Relaxed structures from a DFT study of these cases:
- an O vacancy with added H near the interface of SiO2 on the polar faces of GaN
- an O vacancy near the interface of SiO2 on the polar faces of GaN

They can include metastable forms and reference structures, such as a clean host or a free molecule. Learned potentials proposed many of the starting structures, and made any amorphous part.

A periodic cell (Ga79H7N75O72Si33, charge +3), relaxed in r2SCAN:
266
Lattice="11.4786 0 0 -0.4415 11.4701 0 0.483 -0.349 25.1699" pbc="T T T"
N 8.471 7.224 0.503
N 2.308 8.865 0.465
N 4.612 11.133 0.613
N 9.398 4.203 0.712
N 3.237 5.751 0.736
N 0.135 6.496 0.741
N 5.418 8.036 0.699
N 6.26 4.902 0.763
N 10.722 9.582 0.844
N 7.736 10.381 0.847
N 1.9 0.473 0.875
N 10.332 1.209 0.922
N 7.213 1.946 0.91
N 1.027 3.485 0.87
N 4.126 2.742 0.983
Ga 4.086 9.372 1.228
Ga 8.029 5.454 1.265
Ga 1.896 7.075 1.285
Ga 10.266 7.753 1.254
Ga 7.213 8.573 1.319
Ga 1.038 10.107 1.346
Ga 6.774 0.135 1.392
Ga 3.736 0.902 1.353
Ga 8.993 2.452 1.444
Ga 11.139 4.755 1.376
Ga 5.012 6.224 1.383
Ga 0.58 1.723 1.518
Ga 5.897 3.206 1.538
Ga 2.78 4.014 1.452
Ga 9.467 10.909 1.501
N 4.11 9.338 3.239
N 3.701 0.91 3.347
N 11.172 4.74 3.342
N 8.082 5.514 3.269
N 5.006 6.274 3.335
N 1.921 7.062 3.276
N 10.274 7.793 3.257
N 7.212 8.557 3.282
N 1.043 10.087 3.311
N 6.774 0.139 3.362
N 0.606 1.696 3.444
N 8.973 2.454 3.406
N 2.791 3.994 3.393
N 9.438 10.863 3.431
N 5.891 3.208 3.459
Ga 0.141 6.541 3.908
Ga 8.528 7.282 3.93
Ga 5.438 8.071 3.915
Ga 2.371 8.83 3.94
Ga 10.76 9.557 3.948
Ga 1.938 0.397 3.971
Ga 10.31 1.185 4.026
Ga 7.213 1.917 4.017
Ga 4.108 2.695 4.008
Ga 1.026 3.492 4.007
Ga 9.399 4.258 3.961
Ga 6.341 5.014 3.982
Ga 3.237 5.785 3.958
Ga 7.657 10.332 3.97
Ga 4.566 11.1 3.962
N 1.932 0.399 5.942
N 9.409 4.258 5.926
N 3.254 5.769 5.927
N 0.158 6.538 5.906
N 8.536 7.298 5.909
N 5.458 8.069 5.905
N 2.38 8.836 5.924
N 10.773 9.573 5.917
N 7.665 10.337 5.942
N 4.575 11.108 5.946
N 10.318 1.174 5.987
N 7.204 1.929 5.972
N 4.113 2.704 5.977
N 1.037 3.477 5.955
N 6.338 5.014 5.95
Ga 8.976 2.465 6.527
Ga 11.184 4.743 6.525
Ga 5.015 6.293 6.546
Ga 1.936 7.046 6.512
Ga 10.299 7.809 6.53
Ga 9.442 10.833 6.546
Ga 6.787 0.137 6.566
Ga 3.687 0.909 6.566
Ga 0.625 1.686 6.561
Ga 5.887 3.228 6.56
Ga 2.791 3.993 6.567
Ga 8.098 5.529 6.57
Ga 7.219 8.562 6.566
Ga 4.148 9.328 6.559
Ga 1.041 10.099 6.558
N 3.688 0.915 8.548
N 0.643 1.685 8.535
N 8.971 2.463 8.47
N 2.779 3.99 8.549
N 11.192 4.724 8.494
N 5.023 6.296 8.53
N 1.97 7.045 8.488
N 10.303 7.814 8.512
N 9.468 10.819 8.52
N 6.803 0.139 8.55
N 5.884 3.24 8.551
N 8.1 5.534 8.55
N 7.231 8.568 8.557
N 4.168 9.331 8.561
N 1.047 10.111 8.558
Ga 10.312 1.181 9.014
Ga 0.172 6.526 8.978
Ga 7.227 1.944 9.092
Ga 4.101 2.713 9.124
Ga 9.42 4.227 9.112
Ga 3.283 5.748 9.142
Ga 2.379 8.841 9.083
Ga 4.586 11.137 9.135
Ga 1.938 0.415 9.21
Ga 1.019 3.465 9.189
Ga 6.332 5.036 9.159
Ga 8.553 7.308 9.195
Ga 5.492 8.043 9.202
Ga 10.785 9.56 9.203
Ga 7.713 10.345 9.175
N 10.281 1.193 10.904
N 0.244 6.53 10.896
N 7.191 1.953 11.083
N 4.096 2.733 11.097
N 9.412 4.214 11.059
N 2.4 8.831 11.096
N 4.576 11.142 11.144
N 0.968 3.442 11.24
N 6.29 5.043 11.178
N 3.283 5.737 11.152
N 8.556 7.305 11.203
N 5.504 8.05 11.242
N 7.776 10.373 11.163
N 1.959 0.431 11.266
N 10.839 9.499 11.281
Ga 1.969 7.029 11.371
Ga 5.874 3.235 11.473
Ga 4.165 9.34 11.521
Ga 11.148 4.823 11.628
Ga 6.848 0.156 11.674
Ga 0.479 1.592 11.698
Ga 8.987 2.43 11.666
Ga 8.088 5.476 11.729
Ga 10.38 7.63 11.703
Ga 9.582 10.922 11.691
Ga 3.751 0.989 11.791
Ga 2.764 3.971 11.87
Ga 7.281 8.621 11.898
Ga 1.121 10.097 11.925
Ga 4.988 6.281 11.978
O 10.688 6.013 13.076
O 10.986 0.307 13.211
O 8.932 1.958 13.417
H 2.823 3.865 13.389
O 6.573 -0.072 13.49
O 8.197 5.254 13.513
H 5.483 0.708 13.647
O 4.677 1.43 13.611
O 1.832 10.052 13.609
O 7.174 8.966 13.704
O 4.851 6.241 13.797
Si 9.827 0.908 14.242
Si 9.607 5.54 14.219
H 0.587 8.001 14.366
Si 7.015 10.386 14.436
O 3.093 7.958 14.593
Si 1.741 8.87 14.715
O 8.47 11.088 14.674
O 5.928 3.545 14.789
O 10.104 4.205 14.941
Si 4.857 2.33 15.022
Si 3.89 6.602 15.047
O 9.574 6.806 15.22
O 2.774 5.412 15.26
O 10.517 1.635 15.503
O 3.419 2.824 15.478
O 0.913 3.456 15.672
O 6.117 10.334 15.82
Si 10.828 3.17 15.939
O 7.234 5.908 15.885
Si 2.4 4 15.966
Si 6.666 4.372 16.023
O 5.517 1.28 16.081
O 1.614 9.426 16.226
Si 8.427 6.95 16.339
O 4.646 6.849 16.49
O 8.172 8.555 16.528
O 7.823 3.398 16.583
Si 5.714 -0.161 16.747
O 10.593 9.75 16.736
O 5.496 4.495 17.149
Si 9.104 9.614 17.344
O 10.245 3.348 17.457
O 2.477 4.153 17.537
Si 0.566 9.482 17.454
O 3.936 10.747 17.464
O 8.312 11.042 17.453
Si 5.16 5.966 17.786
O 8.991 6.463 17.77
Si 8.69 3.274 17.957
O 0.562 8.072 18.259
O 6.381 0.016 18.389
O 0.957 10.699 18.472
O 6.5 6.462 18.589
Si 8.053 0.298 18.715
O 8.33 1.858 18.662
O 3.983 5.825 18.873
O 9.342 9.189 18.887
O 8.22 4.387 19.03
Si 2.687 4.851 18.959
Si 8.027 6.004 18.997
Si 4.24 11.164 19.025
O 1.389 5.733 19.328
O 4.137 1.144 19.381
Si 0.942 7.258 19.621
O 2.948 3.609 19.935
Si 1.158 -0.198 19.99
O 4.006 9.964 20.043
O 8.014 11.063 20.101
O 1.682 1.327 20.172
Si 9.346 10.106 20.234
Si 3.129 2.071 20.33
O 2.23 7.992 20.266
O 10.619 11.106 20.323
O 8.512 6.662 20.373
O 11.136 7.206 20.61
Si 2.799 9.309 20.994
O 1.612 10.409 21.02
Si 9.666 7.398 21.251
O 9.333 8.993 21.381
O 3.886 2.167 21.734
O 5.38 0.056 22.304
O 3.227 8.926 22.495
Si 4.837 1.469 22.834
O 9.591 6.775 22.755
O 5.719 8.971 23.404
O 4.933 4.487 23.51
O 11.046 4.642 23.536
O 1.12 7.649 23.528
O 6.046 2.247 23.583
O 9.812 2.246 23.62
O 8.369 4.424 23.647
O 2.338 5.034 23.579
O 1.153 1.197 23.739
O 6.964 6.576 23.663
O 7.805 -0.234 23.789
O 4.266 6.925 23.82
Si 2.285 8.697 23.828
O 8.328 8.654 23.83
Ga 5.619 10.713 23.774
O 9.933 10.669 23.821
Ga 0.781 5.898 23.95
Si 8.518 7.065 23.933
O 1.639 10.198 23.892
O 3.74 0.981 23.987
Ga 6.611 4.018 23.979
Ga 10.882 0.909 24.117
Si 9.803 3.785 24.052
Si 3.786 5.388 24.105
Si 5.729 7.574 24.096
Si 8.465 10.188 24.243
Si 2.324 0.272 24.286
H 1.525 3.082 25.016
H 11.157 9.358 24.997
H 7.667 1.568 25.053
H 4.695 2.424 25.138

A periodic cell (Ga79H7N75O72Si33, charge +3), relaxed in r2SCAN:
266
Lattice="11.4786 0 0 -0.4415 11.4701 0 0.483 -0.349 25.1699" pbc="T T T"
N 8.484 7.229 0.507
N 2.328 8.871 0.459
N 4.632 11.142 0.609
N 9.417 4.209 0.709
N 3.256 5.758 0.733
N 0.152 6.503 0.74
N 5.433 8.045 0.696
N 6.278 4.909 0.76
N 10.74 9.589 0.842
N 7.755 10.39 0.845
N 1.917 0.479 0.874
N 10.352 1.214 0.918
N 7.233 1.954 0.906
N 1.046 3.492 0.87
N 4.146 2.749 0.98
Ga 4.104 9.382 1.23
Ga 8.047 5.458 1.271
Ga 1.915 7.083 1.284
Ga 10.283 7.76 1.257
Ga 7.228 8.582 1.323
Ga 1.057 10.111 1.345
Ga 6.793 0.144 1.394
Ga 3.755 0.909 1.353
Ga 9.013 2.458 1.445
Ga 11.157 4.761 1.379
Ga 5.031 6.232 1.383
Ga 0.599 1.73 1.519
Ga 5.918 3.213 1.538
Ga 2.8 4.021 1.453
Ga 9.487 10.916 1.504
N 4.133 9.348 3.236
N 3.723 0.918 3.344
N 11.193 4.749 3.344
N 8.104 5.522 3.27
N 5.03 6.283 3.332
N 1.942 7.072 3.271
N 10.294 7.802 3.258
N 7.234 8.566 3.283
N 1.064 10.095 3.309
N 6.797 0.149 3.36
N 0.627 1.706 3.443
N 8.997 2.462 3.405
N 2.813 4.003 3.392
N 9.46 10.873 3.431
N 5.917 3.217 3.456
Ga 0.163 6.551 3.908
Ga 8.549 7.29 3.934
Ga 5.461 8.081 3.917
Ga 2.394 8.84 3.939
Ga 1.96 0.407 3.971
Ga 10.333 1.194 4.032
Ga 7.238 1.926 4.021
Ga 4.134 2.704 4.005
Ga 1.047 3.5 4.01
Ga 9.42 4.264 3.966
Ga 6.363 5.022 3.985
Ga 3.26 5.797 3.956
Ga 10.78 9.567 3.952
Ga 7.68 10.342 3.975
Ga 4.59 11.109 3.962
N 1.956 0.413 5.939
N 9.431 4.263 5.931
N 3.282 5.787 5.92
N 0.183 6.551 5.902
N 8.56 7.306 5.912
N 5.485 8.08 5.903
N 2.407 8.847 5.918
N 10.796 9.586 5.918
N 7.691 10.347 5.943
N 4.603 11.117 5.939
N 10.344 1.184 5.991
N 7.234 1.939 5.973
N 4.145 2.717 5.969
N 1.061 3.488 5.959
N 6.364 5.024 5.952
Ga 9.003 2.47 6.544
Ga 11.204 4.758 6.522
Ga 5.044 6.306 6.548
Ga 1.961 7.06 6.513
Ga 10.323 7.82 6.531
Ga 6.814 0.147 6.572
Ga 3.717 0.921 6.557
Ga 0.648 1.695 6.568
Ga 5.919 3.236 6.566
Ga 2.825 4.008 6.552
Ga 8.123 5.536 6.578
Ga 7.244 8.574 6.572
Ga 4.175 9.34 6.562
Ga 1.068 10.109 6.553
Ga 9.464 10.846 6.557
N 6.832 0.15 8.546
N 3.724 0.931 8.526
N 9.002 2.462 8.492
N 2.821 4.014 8.522
N 11.208 4.746 8.489
N 5.056 6.311 8.532
N 1.994 7.06 8.489
N 10.327 7.828 8.508
N 1.079 10.123 8.545
N 9.489 10.836 8.531
N 0.671 1.699 8.553
N 5.923 3.248 8.552
N 8.129 5.537 8.561
N 7.257 8.579 8.561
N 4.198 9.345 8.556
Ga 10.337 1.185 9.049
Ga 0.196 6.544 8.983
Ga 7.253 1.942 9.121
Ga 4.132 2.727 9.112
Ga 1.063 3.508 9.14
Ga 9.446 4.226 9.131
Ga 3.315 5.768 9.138
Ga 2.411 8.857 9.087
Ga 4.617 11.155 9.142
Ga 1.991 0.418 9.191
Ga 6.358 5.045 9.168
Ga 8.577 7.317 9.193
Ga 5.518 8.059 9.212
Ga 10.815 9.578 9.194
Ga 7.73 10.358 9.2
N 0.265 6.546 10.908
N 10.342 1.193 10.967
N 7.219 1.949 11.111
N 4.119 2.757 11.062
N 9.441 4.195 11.082
N 3.313 5.767 11.143
N 2.429 8.855 11.097
N 4.594 11.167 11.119
N 1.03 3.509 11.176
N 6.313 5.054 11.192
N 8.587 7.306 11.203
N 10.873 9.512 11.232
N 7.786 10.382 11.171
N 2.01 0.445 11.254
N 5.527 8.066 11.257
Ga 1.995 7.055 11.373
Ga 0.592 1.679 11.497
Ga 5.895 3.235 11.472
Ga 4.197 9.378 11.529
Ga 11.177 4.834 11.63
Ga 9.013 2.408 11.725
Ga 8.118 5.478 11.729
Ga 10.405 7.672 11.658
Ga 9.589 10.895 11.727
Ga 6.838 0.161 11.765
Ga 3.806 1.015 11.845
Ga 2.82 3.997 11.848
Ga 7.31 8.629 11.909
Ga 1.133 10.12 11.915
Ga 5.009 6.301 11.986
O 10.754 5.933 13.12
O 10.802 -0.033 13.34
O 8.897 1.824 13.444
H 2.819 3.906 13.376
O 4.483 1.538 13.525
O 8.216 5.258 13.516
O 6.088 11.219 13.496
O 1.818 10.027 13.607
O 7.281 8.859 13.74
O 4.791 6.242 13.811
Si 9.638 5.48 14.223
Si 9.748 0.75 14.302
H 0.456 8.06 14.394
Si 6.968 10.277 14.441
O 2.951 7.873 14.633
Si 1.655 8.869 14.723
Si 4.747 2.349 14.841
O 5.852 3.554 14.756
O 10.045 4.103 14.937
O 8.31 11.071 14.902
Si 3.82 6.563 15.062
O 2.775 5.317 15.324
O 9.618 6.719 15.267
O 10.508 1.536 15.502
O 3.424 2.737 15.631
O 0.872 3.392 15.735
O 5.999 10.184 15.822
Si 10.778 3.073 15.929
O 7.271 5.819 15.916
O 5.72 1.316 16.029
Si 2.367 3.919 16.038
Si 6.581 4.353 16.011
O 1.557 9.457 16.23
H 6.541 1.865 16.251
Si 8.452 6.897 16.352
O 4.604 6.851 16.493
O 8.163 8.497 16.522
O 7.6 3.187 16.585
Si 5.256 11.22 16.732
O 10.533 9.799 16.761
O 5.429 4.499 17.14
Si 9.045 9.592 17.345
O 10.1 3.263 17.419
O 3.815 10.908 17.367
Si 0.512 9.518 17.456
O 8.196 10.987 17.496
O 2.421 4.076 17.61
Si 5.1 5.969 17.791
O 8.972 6.438 17.807
Si 8.566 3.186 17.944
O 0.494 8.104 18.255
O 6.285 -0.029 18.376
O 0.918 10.726 18.487
O 6.449 6.46 18.585
O 8.207 1.799 18.702
Si 7.96 0.232 18.765
O 3.928 5.81 18.879
O 9.275 9.161 18.889
Si 4.54 -0.229 18.965
O 8.089 4.346 18.953
Si 2.621 4.849 18.992
Si 7.967 5.975 18.995
O 4.052 1.231 19.337
O 1.323 5.752 19.291
Si 0.881 7.272 19.602
Si 1.084 -0.197 20.011
O 2.844 3.651 20.033
O 3.863 10.027 19.959
O 7.926 11.005 20.144
O 1.624 1.322 20.219
O 2.178 7.995 20.244
Si 9.281 10.068 20.242
O 10.536 11.096 20.309
Si 3.056 2.101 20.365
O 8.468 6.584 20.389
O 11.083 7.196 20.593
Si 2.725 9.32 20.973
O 1.506 10.383 21.043
Si 9.619 7.357 21.249
O 9.272 8.95 21.377
O 3.875 2.151 21.733
O 5.392 0.058 22.292
O 3.221 8.935 22.452
Si 4.845 1.468 22.827
O 9.578 6.758 22.758
O 5.719 8.977 23.398
O 4.952 4.506 23.501
O 11.058 4.651 23.53
O 1.144 7.648 23.518
O 6.052 2.257 23.563
O 9.838 2.251 23.613
O 8.381 4.418 23.643
O 2.353 5.033 23.578
O 1.172 1.192 23.73
O 6.968 6.581 23.666
O 7.821 -0.233 23.779
O 4.267 6.94 23.815
Si 2.311 8.695 23.817
O 8.338 8.657 23.836
Ga 5.634 10.72 23.772
O 9.947 10.672 23.81
Si 8.521 7.067 23.945
O 1.669 10.198 23.89
O 3.759 0.979 23.987
Ga 6.624 4.024 23.979
Ga 0.798 5.901 23.953
Ga 10.901 0.911 24.118
Si 9.82 3.79 24.051
Si 3.8 5.396 24.104
Si 5.735 7.583 24.096
Si 8.481 10.193 24.243
Si 2.343 0.272 24.288
H 7.69 1.574 25.049
H 1.543 3.091 25.015
H 11.175 9.363 24.995
H 4.714 2.431 25.135

A periodic cell (Ga79H7N75O72Si33, charge +3), relaxed in r2SCAN:
266
Lattice="11.4786 0 0 -0.4415 11.4701 0 0.483 -0.349 25.1699" pbc="T T T"
N 8.49 7.234 0.498
N 2.333 8.874 0.454
N 4.633 11.145 0.61
N 9.42 4.212 0.709
N 3.258 5.76 0.731
N 0.155 6.505 0.739
N 5.439 8.045 0.692
N 6.283 4.911 0.758
N 10.743 9.591 0.841
N 7.757 10.389 0.847
N 1.921 0.482 0.871
N 10.352 1.216 0.92
N 7.237 1.954 0.907
N 1.047 3.493 0.87
N 4.149 2.751 0.984
Ga 4.108 9.381 1.222
Ga 8.051 5.463 1.262
Ga 1.918 7.086 1.276
Ga 10.285 7.761 1.252
Ga 7.232 8.58 1.318
Ga 1.061 10.112 1.336
Ga 6.795 0.143 1.39
Ga 3.757 0.909 1.351
Ga 9.016 2.461 1.443
Ga 2.801 4.024 1.449
Ga 11.158 4.764 1.376
Ga 5.035 6.233 1.376
Ga 0.6 1.729 1.516
Ga 5.922 3.214 1.532
Ga 9.488 10.917 1.502
N 4.135 9.341 3.234
N 3.722 0.911 3.345
N 11.189 4.745 3.345
N 8.105 5.517 3.267
N 5.032 6.278 3.327
N 1.942 7.068 3.268
N 10.292 7.799 3.258
N 7.235 8.56 3.283
N 1.063 10.091 3.307
N 6.799 0.143 3.359
N 0.624 1.699 3.444
N 8.998 2.458 3.405
N 2.811 4 3.391
N 9.46 10.869 3.434
N 5.919 3.211 3.452
Ga 3.263 5.796 3.948
Ga 0.163 6.548 3.901
Ga 8.548 7.281 3.933
Ga 5.462 8.072 3.915
Ga 2.395 8.836 3.932
Ga 10.78 9.562 3.949
Ga 1.957 0.401 3.966
Ga 10.33 1.191 4.033
Ga 7.24 1.92 4.016
Ga 4.135 2.699 3.995
Ga 1.044 3.495 4.004
Ga 9.415 4.259 3.968
Ga 6.363 5.018 3.978
Ga 7.679 10.335 3.972
Ga 4.592 11.102 3.956
N 1.948 0.4 5.941
N 9.42 4.25 5.939
N 6.362 5.012 5.943
N 3.284 5.783 5.914
N 0.181 6.543 5.899
N 8.554 7.287 5.916
N 5.484 8.064 5.907
N 2.405 8.84 5.917
N 10.79 9.574 5.924
N 7.689 10.334 5.947
N 4.604 11.103 5.937
N 10.338 1.174 6
N 7.235 1.926 5.969
N 4.144 2.706 5.959
N 1.052 3.476 5.956
Ga 3.716 0.909 6.538
Ga 2.822 4.003 6.527
Ga 11.194 4.751 6.511
Ga 1.96 7.051 6.504
Ga 10.314 7.804 6.527
Ga 1.064 10.094 6.548
Ga 6.814 0.14 6.57
Ga 0.642 1.684 6.564
Ga 8.995 2.458 6.559
Ga 5.922 3.225 6.557
Ga 8.108 5.52 6.593
Ga 5.048 6.286 6.556
Ga 7.243 8.559 6.571
Ga 4.176 9.325 6.556
Ga 9.459 10.836 6.557
N 6.831 0.139 8.548
N 3.719 0.912 8.507
N 8.991 2.44 8.519
N 5.921 3.225 8.527
N 2.812 4.012 8.486
N 11.193 4.739 8.477
N 5.067 6.275 8.547
N 1.991 7.053 8.484
N 10.309 7.804 8.508
N 9.48 10.82 8.544
N 0.661 1.683 8.57
N 8.101 5.509 8.583
N 7.257 8.558 8.563
N 4.2 9.322 8.559
N 1.07 10.099 8.557
Ga 0.193 6.534 8.97
Ga 10.326 1.165 9.06
Ga 4.133 2.727 9.068
Ga 1.061 3.514 9.103
Ga 9.435 4.216 9.133
Ga 3.313 5.754 9.123
Ga 2.415 8.84 9.084
Ga 4.615 11.14 9.119
Ga 1.994 0.398 9.166
Ga 7.224 1.937 9.158
Ga 6.338 4.98 9.239
Ga 8.561 7.284 9.211
Ga 5.523 8.027 9.209
Ga 10.797 9.546 9.183
Ga 7.712 10.336 9.193
N 0.268 6.543 10.89
N 10.358 1.155 11.015
N 4.072 2.764 10.97
N 7.196 1.927 11.138
N 1.016 3.522 11.128
N 9.439 4.181 11.088
N 3.313 5.761 11.121
N 2.451 8.84 11.124
N 4.59 11.156 11.1
N 8.565 7.258 11.224
N 10.846 9.479 11.238
N 7.772 10.351 11.18
N 2.015 0.415 11.282
N 6.284 4.948 11.272
N 5.539 8.036 11.252
Ga 0.628 1.702 11.416
Ga 1.998 7.034 11.372
Ga 4.234 9.359 11.515
Ga 11.169 4.835 11.614
Ga 8.993 2.402 11.697
Ga 5.801 3.114 11.747
Ga 10.385 7.611 11.691
Ga 9.566 10.851 11.656
Ga 6.829 0.141 11.78
Ga 3.832 1.048 11.756
Ga 2.81 3.989 11.804
Ga 8.085 5.423 11.782
Ga 7.307 8.591 11.94
Ga 1.134 10.059 11.865
Ga 5.009 6.263 11.984
O 10.748 5.997 13.089
O 4.904 1.935 13.252
H 2.767 3.896 13.324
O 8.941 1.814 13.421
O 10.786 -0.058 13.467
O 6.003 11.087 13.467
O 8.285 5.174 13.558
O 1.283 9.87 13.681
O 4.792 6.279 13.797
O 7.32 8.832 13.769
H 10.983 10.817 13.916
Si 9.694 5.494 14.248
Si 9.65 0.814 14.422
Si 6.907 10.227 14.478
O 2.966 7.93 14.587
Si 4.987 2.381 14.835
O 6.037 3.633 14.787
H 0.469 7.75 14.763
Si 1.559 8.738 14.826
O 10.244 4.157 14.943
O 8.246 11.087 14.887
Si 3.819 6.589 15.047
O 2.742 5.36 15.258
O 9.637 6.751 15.26
O 3.537 2.806 15.393
O 10.48 1.573 15.563
O 0.993 3.28 15.743
O 5.57 1.217 15.84
O 7.242 5.972 15.887
O 5.987 10.166 15.859
Si 10.886 3.107 15.984
Si 2.476 3.909 15.954
Si 6.714 4.427 16.042
Si 8.465 6.964 16.342
O 1.599 9.47 16.269
O 4.587 6.837 16.488
O 8.216 8.569 16.508
O 7.891 3.466 16.589
Si 5.651 -0.161 16.65
O 10.576 9.849 16.728
O 5.54 4.516 17.162
Si 9.088 9.658 17.343
O 3.84 10.883 17.401
O 10.281 3.317 17.49
O 2.592 4.084 17.527
Si 0.534 9.552 17.48
O 8.258 11.056 17.469
Si 5.155 5.978 17.786
O 8.997 6.486 17.788
Si 8.714 3.29 17.981
O 6.316 0.061 18.333
O 0.495 8.134 18.262
O 0.917 10.767 18.496
O 6.497 6.486 18.59
Si 7.983 0.318 18.712
O 8.295 1.876 18.663
Si 2.684 4.855 18.93
O 3.991 5.819 18.885
O 9.344 9.231 18.88
Si 4.619 -0.214 18.962
O 8.245 4.41 19.049
Si 8.022 6.026 19.005
O 1.377 5.768 19.198
O 4.098 1.237 19.355
Si 0.925 7.276 19.579
Si 1.112 -0.164 20.028
O 2.858 3.659 19.983
O 3.92 10.052 19.98
O 7.951 11.068 20.093
O 1.668 1.342 20.243
O 2.224 8.004 20.214
Si 9.309 10.141 20.233
O 10.563 11.168 20.334
Si 3.102 2.12 20.352
O 8.501 6.691 20.38
O 11.139 7.195 20.596
Si 2.765 9.332 20.952
O 1.532 10.38 21.031
Si 9.672 7.417 21.242
O 9.339 9.015 21.368
O 3.908 2.206 21.732
O 5.391 0.078 22.3
O 3.23 8.933 22.442
O 9.609 6.797 22.749
Si 4.853 1.494 22.828
O 5.718 8.988 23.403
O 4.957 4.509 23.503
O 11.065 4.655 23.532
O 1.146 7.659 23.521
O 6.066 2.265 23.579
O 9.833 2.257 23.618
O 8.392 4.441 23.644
O 2.356 5.041 23.578
O 1.17 1.2 23.735
O 6.977 6.589 23.654
O 7.824 -0.224 23.787
O 4.275 6.943 23.814
Si 2.318 8.704 23.802
O 8.333 8.665 23.828
Ga 5.635 10.732 23.767
O 9.951 10.676 23.82
Ga 0.801 5.91 23.945
Si 8.533 7.075 23.927
O 1.685 10.209 23.884
O 3.756 1.009 23.983
Si 9.825 3.797 24.049
Ga 6.633 4.034 23.974
Ga 10.9 0.917 24.115
Si 3.805 5.401 24.099
Si 5.743 7.588 24.089
Si 8.482 10.197 24.242
Si 2.349 0.285 24.282
H 7.694 1.575 25.05
H 1.543 3.091 25.016
H 11.175 9.366 24.994
H 4.716 2.431 25.139
